First-principles data

Compound; Space group; Theory; Remark; Result
SrO4Br2; #68; PET-OMAD-S+D3(BJ) (machine-learned potential); without LO-TO splitting; highest Γ-point phonon frequency 750 cm^-1
ScTiP2; #166; HSE06; without LO-TO splitting; highest Γ-point phonon frequency 378 cm^-1
ScZrTi2Bi2; #107; r²SCAN; without LO-TO splitting; highest Γ-point phonon frequency 266 cm^-1
Mg3HfZr2N6; #12; MACE-MPA-0 (machine-learned potential); -; "polycrystalline shear modulus in the Voigt-Reuss-Hill approximation 112.8 GPa; aggregate Young's modulus Y (VRH) 275.4 GPa; frequency of the highest optical mode at Γ in the computed cell 594.3 cm^-1; isotropic Poisson ratio (VRH) 0.221; longitudinal wave velocity of the polycrystalline aggregate 7.116 km/s; polycrystalline shear wave velocity 4.259 km/s"